DFT results

LDA run on ScBN2 [No. 187], in the unit cell of AlBN2 finished: electronic density of states near the Fermi level (within about 0.4 eV) = 0.567 states/eV per atom